Task: estimate the PBEsol result for Mg2CdZnO4 [Cmmm].
Answer: volume 10.5 Å3/atom